Simulation summary

* 2H-tungsten(IV) selenide in P63/mmc, #194, at a pressure of 3 GPa: GFN1-xTB (tight binding) lowest optical-branch frequency at the BZ center (negative for an imaginary mode) 31.72 cm-1
* fluorite-type LaH2 in Fm-3m: DFT-PBEsol (remark: without LO-TO splitting) top zone-centre optical mode 965 cm-1
* VSn2S6, two-dimensional (2D) nanosheet, under an in-plane biaxial strain of -1%: DFT-PBE (remark: doubtful) density of states within about 0.2 eV of the Fermi energy 0.425 states/eV per atom, strain energy 1.905 meV per atom, mean in-plane 2D stress (positive = tensile) -0.867 N/m
* Zn2STe in R3m, #160, +1.6% biaxial (0001) strain at constant perpendicular cell length: PET-OMAD-S (machine-learned potential) (remark: without LO-TO splitting) top zone-centre optical mode 286 cm-1
* Ga3AlSb4 in P1, #1, ordered Cm structure with 42% unlike-atom pairs: PET-OMAD-S (machine-learned potential) volume per atom 28.7 Å3/atom
* tetragonal BiOI in P4/nmm: CHGNet 0.3.0+D3(BJ) (machine-learned potential) Hill shear modulus 10.90 GPa, Hill Young's modulus EH 29.74 GPa, elastic constant C11 65.22 GPa, elastic constant C12 38.02 GPa, elastic constant C13 25.91 GPa, elastic constant C33 38.76 GPa
* WMoGeSi3 in Amm2, #38: DFT (r2SCAN) lattice parameter a 4.576 Å, length of lattice vector b 4.582 Å, cell length c 7.908 Å, density 8.747 g/cm^3, ⟨dNN⟩ 2.601 Å
* MoGeSi in I4mm: rVV10 density of states within about 0.2 eV of the Fermi energy 0.162 states/eV per atom, average Fermi velocity 4.119 10⁵ m/s